First-principles data

compound & space group & theory & highest phonon frequency at q = 0 for the cell used in the calculation [cm^-1] & mixing enthalpy with respect to Pmm2 Pb$_{2}$SeTe and Pmm2 Sn$_{2}$SeTe [meV/atom] \\
\hline
SnPb$_{3}$Se$_{2}$Te$_{2}$ & #42 & PET-OMat-S (machine-learned potential) & 118.3 & 0.837 \\